According to PBE, CdCu₂Se₄Si (I4̄) has a computed width of the largest electronic gap close to EF of 0.493 eV and a computed electronic gap between occupied and empty levels of 0.493 eV. At the PBEsol level, a (110) slab of fcc Ru (thickness t = 6.7 Å) shows a density of states within about 0.2 eV of the Fermi energy of 1.232 states/eV per atom.